Simulation summary

Calculations on Hf3ZrB4 (space group Pm) with r²SCAN yield a ΔHf of -0.79 eV per atom.